{"compound": "KCdSb", "space_group": "P4/nmm", "system": "+1.5% uniaxial strain along [110]", "method": "SevenNet-0+D3(BJ) (machine-learned potential)", "strain energy E_s [meV atom⁻¹]": 0.399, "uniaxial stress (tension positive) [GPa]": 0.271}
{"compound": "ordered Al₀.₅In₀.₅GaS₃", "space_group": "R3", "system": "+1.2% biaxial strain in the (0001) plane", "method": "PET-OMat-S (machine-learned potential)", "strain energy E_s [meV atom⁻¹]": 2.868, "avg. in-plane stress (+ = tension) [GPa]": 1.956}
{"compound": "TiSn₃S₄Se₄", "space_group": "Cm", "system": "+3% uniaxial strain along [100], other dimensions held", "method": "r2SCAN", "strain energy E_s [meV atom⁻¹]": 5.284, "uniaxial stress (tension positive) [GPa]": 2.320}
{"compound": "zinc-blende InSb", "system": "-0.8% uniaxial strain along [111]", "method": "LDA", "strain energy E_s [meV atom⁻¹]": 0.413, "uniaxial stress (tension positive) [GPa]": -0.529}
{"compound": "ordered Ga₀.₇₅Al₀.₂₅P", "space_group": "R3m", "system": "-1.2% biaxial strain in the (0001) plane", "method": "SevenNet-0 (machine-learned potential)", "strain energy E_s [meV atom⁻¹]": 2.380, "avg. in-plane stress (+ = tension) [GPa]": -1.546}
{"compound": "ZrO₂", "space_group": "P4₂/nmc", "system": "+2.4% uniaxial strain along [001]", "method": "RPBE", "strain energy E_s [meV atom⁻¹]": 3.943, "uniaxial stress (tension positive) [GPa]": 4.261}
{"compound": "IrNiGe2", "space_group": "Pmn21", "system": "+1% biaxial strain in the (001) plane", "method": "PET-OMAD-S (machine-learned potential)", "strain energy E_s [meV atom⁻¹]": 1.980, "avg. in-plane stress (+ = tension) [GPa]": 2.163}
{"compound": "In₃Sb", "space_group": "Pmm2", "system": "-2.4% biaxial strain in the (100) plane", "method": "PET-OMAD-S (machine-learned potential)", "remark": "doubtful: it relaxed to a cell whose proportions differ from the given one's by over 8%", "strain energy E_s [meV atom⁻¹]": 3.916, "avg. in-plane stress (+ = tension) [GPa]": -0.934}
{"compound": "ordered Cd₀.₅Zn₀.₅Se", "space_group": "R3m", "system": "+3% biaxial strain in the (0001) plane", "method": "PBEsol", "strain energy E_s [meV atom⁻¹]": 12.61, "avg. in-plane stress (+ = tension) [GPa]": 2.727}
{"compound": "ordered ZnSe₀.₅Te₀.₅", "space_group": "P3m1", "system": "+1% biaxial strain in the (0001) plane", "method": "PET-OMat-S+D3(BJ) (machine-learned potential)", "strain energy E_s [meV atom⁻¹]": 1.796, "avg. in-plane stress (+ = tension) [GPa]": 1.122}
{"compound": "Ga₂AlP₃", "space_group": "P3m1", "system": "+2.4% biaxial strain in the (0001) plane", "method": "GFN1-xTB (tight binding)", "strain energy E_s [meV atom⁻¹]": 11.25, "avg. in-plane stress (+ = tension) [GPa]": 3.304}
{"compound": "Mg₂Cd₂Zn₃O₇", "space_group": "R3m", "system": "+1.2% biaxial strain in the (0001) plane", "method": "PBE", "strain energy E_s [meV atom⁻¹]": 2.054, "avg. in-plane stress (+ = tension) [GPa]": 2.161}
{"compound": "SiO2", "space_group": "Ama2", "system": "+2% biaxial strain in the (100) plane, other dimensions held", "method": "Vashishta (force field)", "strain energy E_s [meV atom⁻¹]": 2.323, "avg. in-plane stress (+ = tension) [GPa]": 1.213}
{"compound": "ordered Ta₀.₅Nb₀.₅P", "space_group": "Imm2", "system": "+1.5% biaxial strain in the (001) plane, other dimensions held", "method": "r2SCAN", "strain energy E_s [meV atom⁻¹]": 10.91, "avg. in-plane stress (+ = tension) [GPa]": 7.292}
{"compound": "spinel CdCr₂S₄", "space_group": "Fd3̄m", "system": "+1.5% biaxial strain in the (001) plane", "method": "PET-OMat-S (machine-learned potential)", "strain energy E_s [meV atom⁻¹]": 2.174, "avg. in-plane stress (+ = tension) [GPa]": 1.294}
{"compound": "B2 CoFe", "system": "-3% uniaxial strain along [110]", "method": "MEAM (force field)", "strain energy E_s [meV atom⁻¹]": 6.185, "uniaxial stress (tension positive) [GPa]": -5.214}